DFT results

Formula; Case; Method; Result
gaseous In(OH)2; name: dihydroxoindium; ωB97M-V//ωB97X-D3(BJ); "In 5s character of the vertically ionized orbital 45 %; O 2p character of the vertically ionized orbital 33 %; In 5p character of the vertically ionized orbital 15 %; fraction of the vertically ionized orbital outside the occupied free-atom shells 6 %; root-mean-square radius of the orbital emptied on vertical ionisation 1.9 angstrom"
gaseous InClBr; name: bromochloroindium; ωB97M-V//ωB97X-D3(BJ); "In 5s character of the vertically ionized orbital 41 %; Br 4p character of the vertically ionized orbital 22 %; Cl 3p character of the vertically ionized orbital 16 %; In 5p character of the vertically ionized orbital 16 %; fraction of the vertically ionized orbital outside the occupied free-atom shells 6 %; root-mean-square radius of the orbital emptied on vertical ionisation 2.1 angstrom"
gaseous InMe(OAc); name: (acetato)(methyl)indium; ωB97M-V//ωB97X-D3(BJ); "In 5s character of the vertically ionized orbital 33 %; In 5p character of the vertically ionized orbital 31 %; C 2p character of the vertically ionized orbital 19 %; O 2p character of the vertically ionized orbital 7 %; fraction of the vertically ionized orbital outside the occupied free-atom shells 6 %; root-mean-square radius of the orbital emptied on vertical ionisation 2.0 angstrom"